* zircon-type HfO4Si, point defect Sn_Hf, charge -1, spin 1/2, about D2d symmetry, nucleus: O with 1 Si at 1.62 Å and 2 Hf at 2.08 to 2.32 Å, 4.59 Å from the atom with the most spin, mean of 4 alike: HSE (remark: this charge is never the stable one) isotropic ¹⁷O hyperfine coupling a -9.42 MHz, axial ¹⁷O hyperfine coupling b (A∥ = a + 2b) -1.30 MHz, quadrupole coupling eQVzz/h of ¹⁷O -2.86 MHz, field-gradient asymmetry η 0.75, net spin on the atom (in its Voronoi cell) 0.008 electrons, net s spin on the atom (in its PAW sphere) 0.001 electrons
* unsupported w-GaN(10-10) film (P6_3mc, 6 cation layers), 2×1 lateral cell (33 Å²), no adsorbates, 1 substitutional Al at Ga sites, dopants in the subsurface cation layer: r2SCAN+rVV10 (remark: not checked against measurements) solution energy (taking up wurtzite AlN and giving off wurtzite GaN) 0.037 eV per Al, change on doping in the vacuum-level step (face near the dopants minus far face) -0.03 eV
* trigonal NV2 in P-31m, point defect F_i, ground-state configuration, F adjacent to 6 V and 8 N, F2 gas as the F reservoir: r2SCAN+rVV10 on rescaled r2SCAN geometries (remark: not checked against measurements) solution energy (without zero-point energy) -0.81 eV, solution energy (with zero-point energy from r2SCAN) -0.79 eV
* an As vacancy near the interface of Al2O3 on As-terminated GaAs(001), 3.6 Å into the GaAs from interface 1, the upper As-terminated (001) face of GaAs against Al2O3, at a site bonded to 4 Ga: r²SCAN (remark: one site in one model; a metastable level in HSE06; the defect moves or rebonds away from this site; not converged with the cell's size; the same calculation in HSE06 missed its lab check) transition level above valence band of GaAs (0/-1) 0.26 eV, transition level above valence band of GaAs (-2/-3) 0.76 eV